Task: estimate the r²SCAN result for monoclinic palladium platinum germanide (Pd$_8$PtGe$_2$) [C2/m].
Answer: color coordinate L* 82, CIE 1976 a* coordinate 1, b* 5 and C* value in CIELAB color space 5

Task: estimate the r²SCAN result for La3GdZr4O14 [R-3m].
Answer: V$_{zz}$(La) -13.8 ×10²¹ V/m², La quadrupolar asymmetry parameter η$_Q$ 0.11, modulus of the lanthanum nuclear quadrupole coupling e²Qq/h 69.0 MHz, frequency of the uppermost La NQR line 14.8 MHz, V$_{zz}$(Gd) -28.3 ×10²¹ V/m² and Gd quadrupolar asymmetry parameter η$_Q$ 0.00

Q: What does r²SCAN give for BaSr7 [Fm-3m]?
A: The slope of ln(magnetic moment) vs. ln(volume) is 0.17 and the bulk modulus −V(∂P/∂V) is 11.6 GPa.

Q: What does r2SCAN+U give for orthorhombic yttrium tungsten oxide (YW$_4$O$_{12}$) [Fmmm]?
A: The Bader partial charge averaged over Y sites is 2.26 e, the Bader partial charge averaged over W sites is 3.02 e and the Bader partial charge averaged over O sites is -1.19 e.

Task: estimate the r2SCAN+rVV10 shifted to the HSE06 gap result for tetragonal copper zirconium telluride (Cu$_4$ZrTe$_4$) [I$\bar{4}$2m].
Answer: refractive index for 589 nm light polarised normal to the c axis 3.78 and index of refraction along c at a wavelength of 589 nm 3.83

Task: estimate the r²SCAN result for NbFe4In [F-43m].
Answer: interband contribution to ε$_2$ at 3 eV 17 and interband contribution to ε$_2$ at 5 eV 8.6

Q: What does r2SCAN+rVV10 give for monoclinic gold monosulfide [C2/m]?
A: The energy separation ΔE to the next valence band is 0.15 eV.

Q: What does r²SCAN give for Lu [P63/mmc]?
A: The C$_{abs}$/V of a small sphere in water (400–700 nm) is 16 μm²/μm³ and the C$_{abs}$/V of a small sphere in water (700–1350 nm) is 6.3 μm²/μm³.